Crystal & Symmetry & Functional & Heat of formation [eV per atom] \\
\hline
Ba$_4$Si$_3$Br$_2$ & P2$_1$/m, no. 11 & r2SCAN+rVV10 & -1.15 \\
Mn$_4$Y$_8$Ba$_5$O$_{21}$ & I4/m, no. 87 & DFT-r2SCAN & -3.20 \\